{"compound": "MgV3O(PO4)3", "space_group": "P21/m", "method": "r2SCAN+U", "a-axis electron effective mass [mₑ]": 38}
{"compound": "Ba2GeSb4S10", "space_group": "P42/mbc", "method": "r2SCAN+rVV10", "effective mass of electrons in the (001) plane [mₑ]": 0.40, "electron effective mass along the c axis [mₑ]": 0.65}